compound  symmetry  method  WF [eV]
B2 Os1 Ta2 (100) surface  P4/mnc  r2SCAN+rVV10  4.3